First-principles data

| Compound | Space group | Theory | Result |
|---|---|---|---|
| InGa2AlAs3N | Cm | r²SCAN | mean distance from N to its 4 nearest neighbours 2.134 Å; mean distance from As to its 4 nearest neighbours 2.468 Å |
| B4P3N | Cm | DFT-LDA | mean distance from N to its 4 nearest neighbours 1.709 Å; mean distance from P to its 4 nearest neighbours 1.915 Å |
| Ga3PN2 | P-1 | GGA-PBEsol | mean distance from N to its 4 nearest neighbours 1.919 Å |
| Nb4C3N2 | C2/m | GGA-PBEsol | mean distance from N to its 4 nearest neighbours 2.160 Å; mean distance from C to its 4 nearest neighbours 2.160 Å |
| Ga3Al3As2N4 | Cm | GGA-PBEsol | mean distance from N to its 4 nearest neighbours 1.953 Å; mean distance from As to its 4 nearest neighbours 2.427 Å |
| InGa2Al3N6 | Cm | GGA-PBEsol | mean distance from N to its 4 nearest neighbours 1.959 Å |
| In3GaAsN3 | Pm | GGA-PBEsol | mean distance from N to its 4 nearest neighbours 2.156 Å; mean distance from As to its 4 nearest neighbours 2.514 Å |
| In2Ga4As3N3 | Cm | GGA-PBE | mean distance from N to its 4 nearest neighbours 2.104 Å; mean distance from As to its 4 nearest neighbours 2.526 Å |